Computed values

amorphous SiO2 bearing 4.1 Si-CH3 per nm², with adsorbed AlCl3 (not dissociated, surface concentration 0.69E14 cm-2) was studied in HSE06-D3//r2SCAN+rVV10 (remark: not checked against measurements; one small patch, and a learned potential made the glass), where its energy of adsorption from half an isolated Al$_2$Cl$_6$ molecule equals -0.70 eV.
Within HSE06-D3//r2SCAN+rVV10, AlMe3 adsorbed on Si(111) with one H on each top Si atom (intact molecule, surface coverage 0.87 nm^-2) (remark: not checked against measurements) is found to have an adsorption energy referenced to half a gas-phase Al2Me6 dimer of -0.03 eV.
clean anatase TiO2(001) with adsorbed AlCl3 (not dissociated, surface concentration 0.78E14 cm-2) was studied in HSE06-D3//r2SCAN+rVV10 (remark: not checked against measurements; partly dissociated, with a bond stretched by over 18%; the real surface's reconstruction is left out; a bond of the surface opens), where its energy of adsorption from half an isolated Al$_2$Cl$_6$ molecule equals -4.11 eV.
Within HSE06-D3(BJ) on r2SCAN+rVV10 geometries, an individual CO$_2$ molecule on an unsupported, one-atom-thick h-BN membrane perforated by removing one six-atom ring, with each of the 6 rim atoms bonded to one hydrogen atom (remark: r2SCAN+rVV10 missed its lab check on the few such cases measured; the molecule can also react with the sheet) is found to have a physisorption energy (negative if bound) of -0.146 eV.
Within rev-vdW-DF2//r2SCAN+rVV10, AlMe2Cl adsorbed on fluorinated bixbyite In2O3(111), with 3.4 bridging F per nm² (coverage 0.56 per nm², intact) (remark: not checked against measurements; at best metastable, as a reacted form is lower in r2SCAN+rVV10) is found to have an E$_{ads}$ (vs. ½ [AlMe2Cl]2) of -1.39 eV.
Within BEEF-vdW on rescaled rev-vdW-DF2 geometries, atomic N on the Al(111) surface (2.0 N atoms/nm², most stable site) (remark: the same calculation in rev-vdW-DF2 missed its lab check on pure metals) is found to have a reaction energy ΔE of NH$_3$(g) → N(ads) + 3/2 H$_2$(g) (ΔE < 0 exothermic) of -0.21 eV.
AlCl3 adsorbate on hydroxylated α-phase Al2O3(0001) with surface densities of 5.1 nm⁻² terminal OH and 5.1 nm⁻² bridging OH (not dissociated, surface concentration 0.73E14 cm-2) was studied in ωB97M-V//r2SCAN+rVV10 (remark: not checked against measurements; a bond of the surface opens), where its energy of adsorption from half an isolated Al$_2$Cl$_6$ molecule equals -1.95 eV.
Within rev-vdW-DF2, AlMe3 adsorbed on bare Cu(111) (coverage 1.14 per nm², intact) (remark: the same calculation in r2SCAN+rVV10 missed its lab check) is found to have an adsorption energy referenced to half a gas-phase Al2Me6 dimer of -0.34 eV.
Within rev-vdW-DF2 on r2SCAN+rVV10 geometries, one Ne atom on free-standing monolayer h-BN with a four-atom hole (one N and its three neighbours) whose 6 rim atoms each carry one H (remark: r2SCAN+rVV10 missed its lab check on the few such cases measured) is found to have a physisorption energy (negative if bound) of -0.040 eV.
Within RPBE on rescaled rev-vdW-DF2 geometries, surface-bound atomic carbon on palladium (100) (carbon coverage of 1.6 nm⁻², most stable position) (remark: the same calculation in rev-vdW-DF2 missed its lab check on pure metals) is found to have an energy change for decomposition of gaseous CH$_4$ into adsorbed C and 2 H$_2$(g) (negative if energy is released) of 1.17 eV.
Within HSE06-D3//r2SCAN+rVV10, AlMe2Cl adsorbed on InP(100)-(2×2), ending in P dimers with one H each (intact molecule, surface coverage 0.72 nm^-2) (remark: not checked against measurements; at best metastable, as a reacted form is lower in r2SCAN+rVV10) is found to have an E$_{ads}$ (vs. ½ [AlMe2Cl]2) of -0.90 eV.
Within ωB97M-V//r2SCAN+rVV10, the reaction GaCH3(g) → GaCH3* (adsorption of a growth species) on AlN(0001) surface with hydrogen adatoms (θ_H = 0.75 ML, cell area 1.00 nm²) (remark: not checked against measurements) is found to have an energy of the adsorbed system relative to the separated surface and adsorbate of -2.64 eV.
one Ar atom on free-standing monolayer h-BN with a four-atom hole (one N and its three neighbours) whose 6 rim atoms each carry one H was studied in RPBE-D3(0) on r2SCAN+rVV10 geometries (remark: r2SCAN+rVV10 missed its lab check on the few such cases measured), where its physisorption energy (negative if bound) equals -0.109 eV.
Within HSE06-D3//r2SCAN+rVV10, AlCl3 adsorbed on bare tetragonal SrTiO3(001), SrO-ended (coverage 0.83 per nm², intact) (remark: not checked against measurements; the real surface's reconstruction is left out) is found to have an energy of adsorption from half an isolated Al$_2$Cl$_6$ molecule of -4.10 eV.
Within r2SCAN+rVV10, one H2 molecule on free-standing monolayer 1H-MoS2 with one S vacancy in the upper face (remark: r2SCAN+rVV10 missed its lab check on the few such cases measured; the molecule can also react with the sheet) is found to have an adsorption energy (in its physisorption well on the upper side, negative if bound) of -0.066 eV.
Within RPBE on rescaled rev-vdW-DF2 geometries, atomic Cl on the Al/Sc-terminated Al3Sc(111) surface (1.1 Cl atoms/nm², most stable site) (remark: the same calculation in rev-vdW-DF2 missed its lab check on pure metals) is found to have an adsorption energy (Cl taken from gaseous HCl minus ½ H2, negative if exothermic) of -1.25 eV.
Within RPBE on rescaled rev-vdW-DF2 geometries, atomic O on the stepped Ru(10-15) surface (oxygen coverage of 1.0 nm⁻², most stable position) (remark: the same calculation in rev-vdW-DF2 missed its lab check on pure metals) is found to have a binding energy of O on the surface with respect to gaseous H$_2$O − H$_2$ (negative when exothermic) of -0.55 eV.
AlMe2Cl adsorbed on fluorinated monoclinic ZrO2(-111), with 18.0 F per nm² (coverage 0.75 per nm², intact) was studied in rev-vdW-DF2//r2SCAN+rVV10 (remark: not checked against measurements; the surface is metastable, as it has a lower form; at best metastable, as a reacted form is lower in r2SCAN+rVV10; a bond of the surface opens), where its E$_{ads}$ (vs. ½ [AlMe2Cl]2) equals -0.55 eV.
Within HSE06-D3//r2SCAN+rVV10, AlMe2Cl adsorbed on bare α-MoO3(010) (intact molecule, surface coverage 0.77 nm^-2) (remark: not checked against measurements; the gap nearly closes, so it's sensitive to the cell and method; at best metastable, as a reacted form is lower in r2SCAN+rVV10) is found to have an E$_{ads}$ (vs. ½ [AlMe2Cl]2) of -0.12 eV.
The reaction GaCl(g) → GaCl* (adsorption of a growth species) on clean 2×1 Si(001) with all top-layer sites occupied by arsenic (A = 2.36 nm² per surface cell) was studied in HSE06-D3(BJ)//r2SCAN+rVV10 (remark: not checked against measurements; its electronic state is in doubt), where its energy of the adsorbed system relative to the separated surface and adsorbate equals -0.81 eV.
a single HF molecule on freestanding graphene with a pore formed by removing one six-carbon ring and substituting O for the 6 edge atoms was studied in r2SCAN+rVV10 (remark: r2SCAN+rVV10 missed its lab check on the few such cases measured), where its physisorption energy (negative if bound) equals -0.296 eV and its through-plane migration barrier (physisorbed state → TS) equals 0.129 eV.
Within HSE06-D3(BJ) on r2SCAN+rVV10 geometries, one He atom on free-standing monolayer 1H-MoS2 with one S vacancy in the upper face (remark: r2SCAN+rVV10 missed its lab check on the few such cases measured) is found to have an adsorption energy (in its physisorption well on the upper side, negative if bound) of -0.037 eV.
Within r2SCAN+rVV10 on rescaled rev-vdW-DF2 geometries, atomic Si on the Ir(111) surface (1.7 Si atoms/nm², most stable site) (remark: the same calculation in rev-vdW-DF2 missed its lab check on pure metals) is found to have an adsorption energy (Si taken from solid Si, negative if exothermic) of -1.41 eV.
Within rev-vdW-DF2 on r2SCAN+rVV10 geometries, one He atom on free-standing pristine hexagonal bilayer SiO2 (remark: r2SCAN+rVV10 missed its lab check on the few such cases measured) is found to have a physisorption energy (negative if bound) of -0.027 eV and an adsorption energy in the well inside the pore (vs. free gas, negative if bound) of -0.043 eV.
The reaction As4(g) → As4* (adsorption of a growth species) on clean 2×1 Si(001) with all top-layer sites occupied by germanium (A = 2.36 nm² per surface cell) was studied in r2SCAN+rVV10 (remark: not checked against measurements), where its energy of the adsorbed system relative to the separated surface and adsorbate equals -1.36 eV.
atomic Cl on the Si-terminated tetragonal WSi2(112) surface (1.2 Cl atoms/nm², most stable site) was studied in BEEF-vdW on rescaled rev-vdW-DF2 geometries (remark: the same calculation in rev-vdW-DF2 missed its lab check on pure metals), where its adsorption energy (Cl taken from gaseous HCl minus ½ H2, negative if exothermic) equals -1.55 eV.
Within RPBE-D3(0) on r2SCAN+rVV10 geometries, one Ar atom on free-standing monolayer 1H-WS2 with two S vacancies, one in each face and as close as they can be (remark: r2SCAN+rVV10 missed its lab check on the few such cases measured) is found to have a physisorption energy (negative if bound) of -0.155 eV.
AlCl3 precursor or reactant on a fluorinated monoclinic HfO2(-111) surface with 18.3 fluorine atoms per nm² (not dissociated, surface concentration 0.76E14 cm-2) was studied in HSE06-D3//r2SCAN+rVV10 (remark: not checked against measurements; the surface is metastable, as it has a lower form; a bond of the surface opens), where its energy of adsorption from half an isolated Al$_2$Cl$_6$ molecule equals -0.91 eV.
Within HSE06-D3(BJ) on r2SCAN+rVV10 geometries, one Ar atom on free-standing graphene with a ten-atom hole (two fused rings) whose 8 rim atoms each carry one H (remark: r2SCAN+rVV10 missed its lab check on the few such cases measured) is found to have a physisorption energy (negative if bound) of -0.111 eV.
Within r2SCAN+rVV10, AlMe3 adsorbed on θ-TaN(0001), with a full layer of NH in the places of the next N (intact molecule, surface coverage 1.12 nm^-2) (remark: not checked against measurements; an idealized termination) is found to have an adsorption energy referenced to half a gas-phase Al2Me6 dimer of -0.34 eV.
Within rev-vdW-DF2, atomic O on the Si-terminated C54-TiSi2(111) surface (axes a < b < c, 1.5 O atoms/nm², most stable site) (remark: this method missed its lab check on pure metals; the clean surface is partly reconstructed) is found to have a binding energy of O on the surface with respect to gaseous H$_2$O − H$_2$ (negative when exothermic) of -1.16 eV.
AlMe2Cl adsorbed on bare hexagonal La2O3(0001) (intact molecule, surface coverage 0.83 nm^-2) was studied in rev-vdW-DF2//r2SCAN+rVV10 (remark: not checked against measurements), where its E$_{ads}$ (vs. ½ [AlMe2Cl]2) equals -1.82 eV.